First-principles data

With DFT (r2SCAN), we obtain for triclinic ZnGe$_{12}$Si$_{16}$P$_{3}$ in P1, no. 1 a ⟨V$_{Bader}$⟩(Zn) of 16.0 Å3, a ⟨V$_{Bader}$⟩(Ge) of 22.4 Å3, a ⟨V$_{Bader}$⟩(Si) of 19.3 Å3 and a ⟨V$_{Bader}$⟩(P) of 24.7 Å3.
Calculations on tetragonal SrMg$_{2}$PtGa in I4mm, no. 107 with DFT (r2SCAN) yield an unscreened Drude plasma frequency ħω_p of 5.41 eV, a smallest eigenvalue of the unscreened plasma frequency tensor of 5.21 eV, an energy of the lowest plasmon mode of 10.93 eV, a −ε′/ε″ (633 nm) of 1.2, a percentage of solar radiation absorbed by an opaque slab of 31 % and a luminous transmittance T$_{lum}$ for a 10 nm thin film of 40 %.